Simulation summary

When Bi2 Cs1 Li1 O6 (space group R32) is calculated with DFT (PBE) (remark: doubtful: it includes the strain energy of another functional's geometry), the energy of formation is -0.92 eV per atom.
When Cr1 Hf1 N3 Zr1 (space group P3m1) is calculated with r2SCAN+rVV10, the net moment is 0.00 μB per atom.
We ran DFT-LDA on marcasite-type RuP2 (space group Pnnm) and found that its elastic Debye temperature is 657.9 K.
We ran HSE06@PBE on Ge3 N8 Si3 (space group Pm) (-2% biaxial strain in the (001) plane) and found that its calculated band gap is 4.66 eV.
We ran DFT (PBE) on PbSi4C5 (space group I-4) and found that its mean electron mass is 0.35 electron masses.
We ran DFT (PBEsol) on InGa2AlSe6 (space group R3) and found that its lattice constant a is 6.573 Å, its lattice constant c is 17.68 Å, its density is 5.685 g/cm³, its mean distance to the nearest neighbour is 2.550 Å, its shortest distance from Ga to its first shell of neighbours is 2.543 Å and its longest distance from Ga to its first shell of neighbours is 2.674 Å.
We ran DFT (PBEsol) on rutile VO2 (space group P42/mnm) (+1% uniaxial strain along [100]) and found that its density of states within about 0.2 eV of the Fermi level is 0.506 states/eV per atom, its spin polarisation near the Fermi level is 82.40 %, its largest spin moment on one atom is 0.800 μB, its energy relative to the unstrained cell is 0.435 meV/atom and its uniaxial stress, positive in tension is 1.484 GPa.
We ran rev-vdW-DF2 on Hf1 S8 W3 (space group P-6m2) and found that its density of states within about 0.4 eV of the Fermi level is 0.106 states/eV per atom.